First-principles data

crystal, symmetry, system, functional, remark, result
Ag2MoBr6 (silver molybdenum bromide), "R-3, #148", "2D sheet, layer count 1", rVV10, -, density of states within about 0.2 eV of the Fermi level 0.664 states/eV per atom; spin polarisation near the Fermi level 96.56 %; largest spin moment on one atom 1.782 μB
SrAgBi intermetallic, "R-3m, #166", "(11-20)-oriented surface, 5.0 Å thick", DFT (PBEsol), -, density of states within about 0.2 eV of the Fermi level 0.131 states/eV per atom
Zr6Mn7 intermetallic, "R-3m, #166", "(10-11)-oriented surface, 4.2 Å thick", r2SCAN meta-GGA, -, density of states within about 0.2 eV of the Fermi level 1.256 states/eV per atom
UPS, "P4/nmm, #129", "(1 0 0)-oriented surface, 5.6 Å thick", r2SCAN meta-GGA, -, density of states within about 0.2 eV of the Fermi level 0.759 states/eV per atom; spin polarisation near the Fermi level 99.71 %; largest spin moment on one atom 2.415 μB
BaCuSi (barium copper silicide), "P4/nmm, #129", "(1 0 0)-oriented surface, 8.3 Å thick", r2SCAN+SOC, doubtful, density of states within about 0.2 eV of the Fermi level 0.374 states/eV per atom
InSn3Se4 (indium tin selenide), "P4/mmm, #123", "(1 1 0)-oriented surface, 14.8 Å thick", HSE06 hybrid DFT, "doubtful: the k-mesh, or the interpolation on it, may be too coarse", density of states within about 0.2 eV of the Fermi level 0.192 states/eV per atom
lithium ozonide (LiO3), "Imm2, #44", "(0 1 0)-oriented surface, 7.5 Å thick", HSE06 hybrid DFT, -, density of states within about 0.2 eV of the Fermi level 0.139 states/eV per atom
Y5Ir2 intermetallic, "C2/c, #15", "(0 0 1)-oriented surface, 10.6 Å thick", r2SCAN meta-GGA, -, density of states within about 0.2 eV of the Fermi level 0.955 states/eV per atom
Ni3AuBi8 intermetallic, "R-3, #148", "(0001)-oriented surface, 3.7 Å thick", WC, doubtful, density of states within about 0.2 eV of the Fermi level 0.535 states/eV per atom
MnRuCoSn intermetallic, "F-43m, #216", "(1 1 0)-oriented surface, 6.4 Å thick", DFT (PBEsol), -, density of states within about 0.2 eV of the Fermi level 1.066 states/eV per atom; spin polarisation near the Fermi level 3.51 %; largest spin moment on one atom 3.471 μB
CaY4Rh5, P4/mmm, "(101) surface, 10.0 Å film", r2SCAN meta-GGA, -, density of states within about 0.2 eV of the Fermi level 0.527 states/eV per atom
MgRh4Zn3, R-3m, "(11-20) surface, 4.2 Å film", HSE06 hybrid DFT, doubtful, density of states within about 0.2 eV of the Fermi level 0.457 states/eV per atom
MgLaGa2Al intermetallic, "I-4m2, #119", "(1 0 0)-oriented surface, 10.8 Å thick", r2SCAN+SOC, doubtful, density of states within about 0.2 eV of the Fermi level 0.351 states/eV per atom
iron indium selenide (FeIn2Se4), "I-42m, #121", "(1 0 1)-oriented surface, 5.1 Å thick", DFT-LDA, -, density of states within about 0.2 eV of the Fermi level 0.793 states/eV per atom; spin polarisation near the Fermi level -99.99 %; largest spin moment on one atom 3.359 μB
SrAu2AgGe (strontium gold silver germanide), "Imm2, #44", -, HSE06 hybrid DFT, -, density of states within about 0.2 eV of the Fermi level 0.366 states/eV per atom
PdNiAu6 intermetallic, "I4/mmm, #139", "(1 0 0)-oriented surface, 6.0 Å thick", HSE06 hybrid DFT, -, density of states within about 0.2 eV of the Fermi level 0.282 states/eV per atom; spin polarisation near the Fermi level -0.03 %; largest spin moment on one atom 1.046 μB
BaPdSn3, -, "(100) film, about 10 Å thick, with Pt for the outermost Pd", SG4, doubtful, density of states within about 0.2 eV of the Fermi level 0.468 states/eV per atom
ordered Hf2.5Ti0.5Rh2, "P4/mmm, #123", "(1 1 0)-oriented surface, 9.2 Å thick", HSEsol, -, density of states within about 0.2 eV of the Fermi level 0.488 states/eV per atom
YAgCuIn intermetallic, "F-43m, #216", "(1 1 0)-oriented surface, 4.8 Å thick", WC, -, density of states within about 0.2 eV of the Fermi level 0.550 states/eV per atom
La3Fe2B2N3, "I4/mmm, #139", -, PBEsol+SOC, -, "density of states within about 0.2 eV of the Fermi level 0.359 states/eV per atom; largest spin moment on one atom 1.671 μB; largest orbital moment on one atom, in size 0.059 μB"
Ni2CuSn4 intermetallic, "R-3m, #166", "(10-11)-oriented surface, 7.1 Å thick", DFT (PBEsol), -, density of states within about 0.2 eV of the Fermi level 0.465 states/eV per atom
RuCo2Ni2Al5 intermetallic, "Cm, #8", -, r2SCAN meta-GGA, -, density of states within about 0.2 eV of the Fermi level 0.238 states/eV per atom; spin polarisation near the Fermi level 22.13 %; largest spin moment on one atom 1.161 μB
SrPt2ZnGe (strontium platinum zinc germanide), -, "slab cut parallel to the (100) plane, approximately 9 Å thick, indexed in the ordered unit cell, with Ni on the outermost Pt sites", HSE06 hybrid DFT, doubtful, density of states within about 0.2 eV of the Fermi level 0.341 states/eV per atom
Zr2Mo3Si4 (zirconium molybdenum silicide), "P2_1/c, #14", "(0 1 0)-oriented surface, 13.4 Å thick", AM05, -, density of states within about 0.2 eV of the Fermi level 0.609 states/eV per atom
MnFeAl intermetallic, "P4/nmm, #129", "(1 0 0)-oriented surface, 5.6 Å thick", r2SCAN meta-GGA, -, density of states within about 0.2 eV of the Fermi level 0.466 states/eV per atom; spin polarisation near the Fermi level -23.38 %; largest spin moment on one atom 4.076 μB
MnAu3 intermetallic, -, "slab cut parallel to the (0001) plane, ≈9-Å-thick layer", r2SCAN meta-GGA, not the ground state; doubtful, density of states within about 0.2 eV of the Fermi level 0.423 states/eV per atom; spin polarisation near the Fermi level 10.24 %
V2Ni3 intermetallic, "Cmcm, #63", -, DFT-LDA, -, density of states within about 0.2 eV of the Fermi level 1.457 states/eV per atom; largest spin moment on one atom 0.001 μB
Ni3Te2Se4, "C2/m, #12", "(0 1 0)-oriented surface, 5.5 Å thick", HSE03, -, density of states within about 0.2 eV of the Fermi level 0.488 states/eV per atom
Ni3Ge (nickel germanide), "I4/mmm, #139", "(1 0 0)-oriented surface, 3.6 Å thick", HISS, doubtful, density of states within about 0.2 eV of the Fermi level 0.522 states/eV per atom
VRhAs, Pnma, "(100) surface, 9.1 Å film", DFT (PBEsol), -, density of states within about 0.2 eV of the Fermi level 0.739 states/eV per atom; largest spin moment on one atom 0.000 μB
WCu4Al3 intermetallic, "P4/mmm, #123", "(1 1 0)-oriented surface, 7.8 Å thick", HSE06 hybrid DFT, -, density of states within about 0.2 eV of the Fermi level 0.201 states/eV per atom
SrCa2Al, P4/mmm, "(110) surface, 10.7 Å film", HSE06 hybrid DFT, -, density of states within about 0.2 eV of the Fermi level 0.591 states/eV per atom